Calculated properties

Task: estimate the r²SCAN result for Sr₂YBiO₆ (R3̄, #148).
Answer: V_zz at the Sr nucleus 7.07 ×10²¹ V/m², asymmetry parameter of the electric field gradient at Sr 0.00, absolute value of the nuclear quadrupole coupling constant of strontium 52.1 MHz, maximum strontium nuclear quadrupole resonance (NQR) frequency 8.69 MHz, V_zz at the Y nucleus 3.93 ×10²¹ V/m² and asymmetry parameter of the electric field gradient at Y 0.00

Q: What does r2SCAN+rVV10 give for Cs3TlU2Te6 (C2/m)?
A: The V_zz at the Tl nucleus is -2.61 ×10²¹ V/m² and the asymmetry parameter of the electric field gradient at Tl is 0.63.